Q: What does r²SCAN give for P at the Se position (P_Se) in wurtzite magnesium selenide (space group No. 186) (1 in 24)?
A: The calculated max. energy gap near EF is 2.263 eV and the calculated E_LUMO − E_HOMO is 0.843 eV.
In experiments on undoped MgSe (zincblende, F-43m), the band gap is 4.0 eV.

Task: estimate the HSE result for I at the S position (I_S) in KCuS (space group No. 62) (1 in 8).
Answer: calculated max. energy gap near EF 1.512 eV, calculated E_LUMO − E_HOMO 0.778 eV, net μ_spin per cell 1 μ_B and maximum site-projected spin moment 0.082 μ_B

Q: What does r²SCAN give for Cu substituting for Pd (site 2 of 2) in Ba2CaPd3O6 (space group Fmmm) (1 in 6)?
A: The calculated max. energy gap near EF is 1.344 eV and the calculated E_LUMO − E_HOMO is 1.344 eV.

Q: What does GW (G₀W₀@HSE06) give for chalcopyrite zinc tin phosphide (space group No. 122)?
A: The calculated max. energy gap near EF is 1.697 eV and the calculated E_LUMO − E_HOMO is 1.697 eV.
When ZnSnP2 (I-42d) is measured, the band gap is 1.45 eV (chalcopyrite).

Q: What does HSE give for a neutral O vacancy (site 3 of 3) in La2YLuO6 (space group P21/c) (40-atom cell)?
A: The calculated max. energy gap near EF is 3.650 eV and the calculated E_LUMO − E_HOMO is 2.052 eV.

Task: estimate the HSE result for PdFeCl4 (space group No. 82) (remark: doubtful: the result may owe much to the strain of another method's geometry).
Answer: calculated max. energy gap near EF 1.377 eV and calculated E_LUMO − E_HOMO 1.377 eV

Task: estimate the DD-r2SCANH result for Li at the Ga position (Li_Ga) in zinc-blende gallium nitride (1 in 16).
Answer: calculated max. energy gap near EF 2.929 eV and calculated E_LUMO − E_HOMO 0.000 eV
In experiments on undoped GaN (zincblende, F-43m), the band gap is 3.3 eV (0 K, direct).

Task: estimate the HSE result for Y6ZnGeN8 (space group P-42m).
Answer: calculated max. energy gap near EF 1.531 eV and calculated E_LUMO − E_HOMO 1.531 eV